Simulation summary

HSE06 hybrid DFT run on monoclinic K₂H₂S in C2/c, No. 15 finished: mean distance from the S site to its 10 nearest neighbours = 3.240 Å